Simulation summary

1. TaCo3 [No. 166], (0001) surface plane, 16.4 Å thin film: r2SCAN meta-GGA magnetic moment 0.52 μB per atom
2. Ni4MnAl3 [Im-3m]: DFT (PBE) (remark: not the ground state) magnetic moment 0.49 μB per atom
3. KFe2As2 [No. 139]: DFT (PBE) magnetic moment 0.32 μB per atom
4. Fe3MnPtNi [No. 99]: DFT (PBEsol) (remark: doubtful) magnetic moment 1.01 μB per atom
5. Fe2NiSi [F-43m], (110) surface, 5.9 Å film: DFT (PBE) magnetic moment 1.21 μB per atom
6. Fe3Si [No. 225], (110) surface plane, 3.9 Å thin film: DFT-LDA magnetic moment 1.51 μB per atom
7. AgCrSeTe [No. 8]: DFT-LDA magnetic moment 0.75 μB per atom
8. V3Al3Bi2Sb [No. 5]: DFT (PBE) magnetic moment 0.20 μB per atom
9. NiPt [No. 166], (11-20) surface plane, 6.7 Å thin film: DFT (PBEsol) magnetic moment 0.53 μB per atom
10. L10 FePt, (110) surface plane, 9.5 Å thin film: DFT (PBE) magnetic moment 1.70 μB per atom
11. BiI3-type VBr3, 2D slab, 2L: HSE06 hybrid DFT magnetic moment 0.50 μB per atom
12. L11 CoPt [R-3m]: DFT (PBEsol) magnetic moment 1.05 μB per atom; vs experiment: CoPt (CuAu type, P4/mmm): saturation moment per atom 1 μB (0 K, ordered state)
13. NbMnP [Pnma], (010) surface, 7.2 Å film: r2SCAN meta-GGA magnetic moment 0.97 μB per atom
14. TiMnZnPb [No. 25]: DFT (PBE) magnetic moment 0.67 μB per atom
15. WFeCo2P2 [No. 31], (100) surface plane, 3.6 Å thin film: DFT (PBEsol) magnetic moment 0.45 μB per atom
16. Co3Ge2 [No. 187], (11-20) surface plane, 3.9 Å thin film: DFT (PBE) magnetic moment 0.60 μB per atom
17. Co2Si [Pnma], (001) surface, 13.9 Å film: DFT (PBEsol) magnetic moment 0.26 μB per atom
18. Ni [Fm-3m], (110) surface, 7.3 Å film: DFT (PBE) magnetic moment 0.68 μB per atom
19. FePS3 [No. 12], 2D slab, 2L: DFT-LDA magnetic moment 0.71 μB per atom
20. NiCu [No. 12]: r2SCAN meta-GGA magnetic moment 0.20 μB per atom
21. Co4SiGe [Pmc21]: DFT (PBEsol) magnetic moment 0.19 μB per atom
22. Co3Ag [No. 139], (100) surface plane, 3.7 Å thin film: PW91 magnetic moment 1.32 μB per atom
23. PtAl, film, in (110) orientation,, thickness ≈ 13 Å, Mn substituted for the outermost Al: DFT-LDA magnetic moment 0.69 μB per atom
24. ZnGeFe4O8 [F-43m]: DFT (PBEsol) magnetic moment 1.29 μB per atom
25. rutile VO2 [No. 136]: vdW-DF2 magnetic moment 0.33 μB per atom
26. full-Heusler Co2ZrGa [No. 225], (110) surface plane, 4.2 Å thin film: DFT (PBEsol) magnetic moment 0.00 μB per atom
27. FeB [No. 63], (001) surface plane, 7.4 Å thin film: DFT (PBE) magnetic moment 0.72 μB per atom
28. Mn2SbBi [P-6m2], (11-20) surface, 6.3 Å film: DFT (PBE) magnetic moment 1.80 μB per atom
29. Fe [Fm-3m], (001) surface, 9.1 Å film: DFT (PBEsol) (remark: doubtful) magnetic moment 1.57 μB per atom
30. Fe3Ni2 [No. 12], (100) surface plane, 5.8 Å thin film: DFT (PBEsol) magnetic moment 1.94 μB per atom
31. L12 Pd3Fe [Pm-3m], (111) surface, 4.5 Å film: LDA (VWN) magnetic moment 1.04 μB per atom
32. LiCrSSe [R3m], (11-20) surface, 5.4 Å film: r2SCAN meta-GGA magnetic moment 0.75 μB per atom